## cubic cadmium difluoride
DFT-r2SCAN results
bulk modulus: 113 GPa
lab value: bulk modulus = 105.4 GPa (fluorite, 295 K, adiabatic, ultrasonic pulse)

## LiCaAsO₄ (P31c, No. 159)
r2SCAN, of the electrons alone, at long wavelengths results
birefringence: 0.019
refractive index: 1.697

## potassium barium yttrium sulfide (KBaYS₃) (C2/m, No. 12)
DFT-r2SCAN results
density: 3.55 g/cm³
energy above competing phases: 44 meV/atom
cohesive energy: 4.87 eV/atom

## K₆Mg₃As₄S₁₃ (R3c, No. 161), temperature: 300
DFT-r2SCAN results
lattice thermal conductivity along c at 300 K by the Boltzmann equation in r2SCAN: 0.49 W/(m K)

## mercury uranium oxide (Hg₃UO₆) (R-3, No. 148), temperature: 300
DFT-HSE06 results
lattice thermal conductivity in its best direction at 300 K by the Boltzmann equation in HSE06: 1.44 W/(m K)
mean lattice thermal conductivity with one isotope of each element at 300 K by the Boltzmann equation in HSE06: 1.28 W/(m K)
share of the heat-carrying phonons' scattering that is by four-phonon collisions at 300 K by the Boltzmann equation in HSE06: 18.5 %
free path beyond which half of the heat is carried at 300 K by the Boltzmann equation in HSE06: 5.6 nm
lattice thermal conductivity along a at 300 K by the Boltzmann equation in HSE06: 1.44 W/(m K)
lattice thermal conductivity along b at 300 K by the Boltzmann equation in HSE06: 1.44 W/(m K)

## CdTeSe (P2₁3, No. 198)
DFT-r2SCAN results
formation energy: -0.39 eV/atom

## 1T-PdS2 (P-3m1)
DFT-r2SCAN results
formation energy: -0.23 eV/atom
lab value: PdS2 (Pbca): formation enthalpy = -18.7 kcal/mol (298 K)

## cadmium indium lead phosphide (CdIn₂PbP₄) (I-4, No. 82)
r2SCAN+rVV10 results
bulk modulus: 64 GPa